[GFN1-xTB (tight binding)] Ag2HgBr2I2 (space group P1): hole mass (harmonic mean over directions) = 0.977 m_e, shear modulus (Hill average) = 5.77 GPa, Young's modulus (Hill average) = 14.94 GPa, Poisson's ratio (Hill average) = 0.293, longitudinal speed of sound in a polycrystal = 1.883 km/s
[rVV10] Sn4H8N2S2 (space group No. 15), +2% biaxial strain in the (001) plane: hole mass (harmonic mean over directions) = 2.408 m_e, energy relative to the unstrained cell = 1.016 meV/atom, mean in-plane stress, positive in tension = 0.461 GPa